Computed values

At the LDA level, Al2Ga2P3Sb [No. 5] shows a calculated band gap of 1.00 eV.
At the PET-OMAD-S (machine-learned potential) level, ZnCd3O4 [No. 6] shows a volume of 15.0 Å³/atom.
At the HSE06 level, MoPAs [Cmc21] (-2.25% biaxial strain in the (001) plane) shows a density of states within about 0.2 eV of the Fermi level of 0.098 states/eV per atom, an energy relative to the unstrained cell of 18.91 meV/atom and a mean in-plane stress, positive in tension of -8.960 GPa.
According to MGGAC, CuNaC2 [No. 123] ((110) plane strained biaxially by +1%) has a calculated band gap of 1.00 eV.
At the PET-OMAD-S (machine-learned potential) level, MgTi5 [P-6m2] (at 5 GPa) shows a lowest optical phonon at the zone centre (negative if imaginary) of 53.97 cm⁻¹.
According to PET-OMat-S (machine-learned potential), Bi2ScLi3 [No. 164] has a lowest optical phonon at the zone centre (negative if imaginary) of 64.28 cm⁻¹.
According to r2SCAN0, Sc2HgSe2Te2 [No. 5] has a calculated band gap of 2.61 eV.
According to HISS, TiZrBe4 [No. 71] ((001) plane strained biaxially by -1%) has a calculated band gap of 0.00 eV.
According to SCAN0, magnesium orthogermanate (Mg2GeO4) [No. 74] (under 16 GPa) has a calculated band gap of 6.41 eV. Measurements on Mg2GeO4 (spinel, Fd-3m) find an optical gap of 5.1 eV (film, spectroscopic ellipsometry).
At the LDA (VWN) level, Nb5TaS6 [No. 162] ((0001) plane strained biaxially by +1%) shows a calculated band gap of 0.00 eV.
According to HSE06, GaIn2PdIr2 [No. 107] has a volume of 16.0 Å³/atom.
According to AM05, ZnCuAgSiSe4 [No. 82] has a formation energy of -0.35 eV/atom.
According to r2SCAN+D3(BJ), WSTe [R3m] (-1% biaxial strain in the (0001) plane) has a lattice constant a of 3.312 Å, a lattice constant c of 40.27 Å, a density of 8.949 g/cm³, a mean distance to the nearest neighbour of 2.514 Å, a shortest distance from Te to its first shell of neighbours of 2.700 Å and a longest distance from Te to its first shell of neighbours of 2.702 Å.
According to r²SCAN, GaCuLaCa [No. 216] (remark: without LO-TO splitting) has a highest zone-center phonon of 176 cm-1.
At the HSE06 level, PdAu [No. 141] (remark: doubtful: it includes the strain energy of another functional's geometry) shows a formation energy of -0.15 eV/atom.
According to PBEsol, Cd2ZnLa3 [No. 123] has a resistivity times mean free path, ρλ (in the basal plane) of 16.08 10⁻¹⁶ Ω m², a resistivity times mean free path, ρλ (along c) of 17.36 10⁻¹⁶ Ω m², a Poisson's ratio (Hill average) of 0.310, a longitudinal speed of sound in a polycrystal of 3.354 km/s, a transverse speed of sound in a polycrystal of 1.758 km/s and an elastic Debye temperature of 194.0 K.
At the r²SCAN level, CdAg2GeSe2S2 [No. 1] shows a hole mass (harmonic mean over directions) of 0.418 m_e.
At the PBEsol level, Zr2InScB4 [No. 65] shows a formation energy of 0.14 eV/atom.
According to r2SCAN+D3(BJ), In2TeSe [No. 8] (remark: doubtful: it relaxed to a cell whose proportions differ from the given one's by over 8%) has a volume of 30.1 Å³/atom.
According to HSE06, K2Cs2RbF5 [No. 12] has a calculated band gap of 7.45 eV.
At the PET-OMAD-S (machine-learned potential) level, rhombohedral germanium telluride ([11-20] axis strained uniaxially by +3%) shows an energy relative to the unstrained cell of 3.987 meV/atom and a uniaxial stress, positive in tension of 1.594 GPa.
According to PBEsol, face-centered cubic gold ([111] axis strained uniaxially by +1.5%) (remark: doubtful) has an energy relative to the unstrained cell of 0.566 meV/atom.
At the HSE06 level, In2Tl2Rb3CsTe4 [No. 6] shows a formation energy of -0.69 eV/atom.
At the PBEsol level, A15 IrV3 ([001] axis strained uniaxially by -3%) shows a lowest optical phonon at the zone centre (negative if imaginary) of 134.9 cm⁻¹.
At the LAK level, AlB4N3P2 [No. 160] shows a hole mass (harmonic mean over directions) of 0.376 m_e.
According to r²SCAN, AuIr3 [No. 166] has a volume of 15.0 Å³/atom.
According to PBEsol, AlGaS3 [No. 161] has a formation energy of -0.83 eV/atom.
At the r²SCAN level, AlGaB2As4 [No. 8] (remark: without LO-TO splitting) shows a highest zone-center phonon of 621 cm-1.
According to optPBE-vdW, Ni2PtY3 [No. 123] has a density of states within about 0.2 eV of the Fermi level of 0.662 states/eV per atom.
According to PBEsol, PbCuRhTi [No. 216] has a volume of 15.8 Å³/atom.
At the PBEsol level, Rb2NaN [No. 5] shows a formation energy of 0.42 eV/atom.
According to LDA, MgCa2AsSb [No. 36] has a calculated band gap of 0.96 eV.